Cs2PtCl4 (space group P4/mmm), neutral Cs vacancy, 28-atom cell; MS-B86bl; calculated largest energy gap near the Fermi level 2.362 eV; calculated HOMO-LUMO gap 0.000 eV
CuMgCa (space group P4/nmm), Au-for-Cu substitution, 12.5% Au substitution; DFT-HSE06; average DOS within approximately ±0.4 eV of the Fermi level 0.473 states/eV per atom
minium (red lead); mBEEF; calculated largest energy gap near the Fermi level 1.394 eV; calculated HOMO-LUMO gap 1.394 eV; vs lab value: band gap 2.14 eV (red lead)
Hg2Cd2S2SeTe (space group Amm2); r²SCAN+D3(BJ); calculated energy band gap 0.00 eV
GaV2C MAX phase, Hg-for-Ga substitution, sublattice concentration 1/8; HISS; average DOS within approximately ±0.4 eV of the Fermi level 0.387 states/eV per atom
TaFeGe (space group P-62m), (10-10) surface, 21.4 Å film; DFT-r2SCAN (remark: doubtful); surface energy σ 1.46 J/m²
PbTi8Si3N4 (space group R-3m); DFT-HSE06; average DOS within approximately ±0.4 eV of the Fermi level 0.519 states/eV per atom
Ti3CN2(110) surface (space group Cmcm), t_film = 8.0 Å; HISS; calculated energy band gap 0.00 eV
TiRuFeGe (space group F-43m); DFT-HSE06; calculated largest energy gap near the Fermi level 1.343 eV; calculated HOMO-LUMO gap 1.343 eV
V2TiMoS8 (space group Pmm2), Cd substituting for V (site 2 of 2), 1 in 4; HSE06+D3(BJ); energy of substitution 5.50 eV
C49 titanium disilicide, Sb-for-Si substitution (12-fold site), sublattice concentration 1/36; optB88-vdW; average DOS within approximately ±0.4 eV of the Fermi level 0.322 states/eV per atom
InClBr2 (space group P1), Se-for-Cl substitution (site 2 of 2), sublattice concentration 1/8; B1WC (remark: doubtful); calculated largest energy gap near the Fermi level 1.817 eV
Ge7S2Se3Te2 (space group Cm), neutral S vacancy (site 2 of 2), 42-atom cell, from the pure elements; DFT-PBEsol; formation energy E_f 1.93 eV
CaC2-type yttrium dicarbide; r²SCAN+SOC; average DOS within approximately ±0.4 eV of the Fermi level 0.241 states/eV per atom
Ag4C4N4TeS3 (space group Pm); TPSS; calculated energy band gap 2.02 eV
AlZn2AgLa4 (space group R-3m), Sn-for-Al substitution, sublattice concentration 1/4; r²SCAN+D3(BJ)-ATM+SOC; average DOS within approximately ±0.4 eV of the Fermi level 0.914 states/eV per atom
GeSi7 (space group R3m), neutral Si vacancy (site 7 of 14), 48-atom cell; DFT-r2SCAN; largest atomic shift in the host crystal 2.058 angstrom
Ni2La3Si3(001) surface (space group Cmcm), t_film = 7.6 Å; DFT-HSE06 (remark: doubtful: it includes the strain energy of another functional's geometry); surface energy σ 1.40 J/m²
Al4Ga2P3As3 (space group P3m1), Ge-for-Ga substitution (site 1 of 2), sublattice concentration 1/8; DFT (LDA) (remark: doubtful: the moment doesn't fit the electron count, so bands are partly filled on this k-mesh); calculated largest energy gap near the Fermi level 0.256 eV; calculated HOMO-LUMO gap 0.000 eV
bismuth selenobromide, isolated sheet; DFT-PBEsol (remark: doubtful); ionization energy 6.17 eV
SrMg2AuGa (space group I4mm); DFT-PBEsol; bulk modulus B 50 GPa
VZrB4 (space group P6/mmm), Hf-for-Zr substitution, sublattice concentration 1/4; DFT-r2SCAN; reflectivity R(λ = 589 nm) 52.78 %; 589 nm refractive index 2.638; 193 nm refractive index 1.887; imaginary refractive index (193 nm) 1.805
Al5ZnCo4 (space group P4/mmm); DFT-r2SCAN; mean atomic volume 11.9 Å³/atom
Ag4Al3InSe8 (space group C2); DFT-HSE06; calculated energy band gap 1.90 eV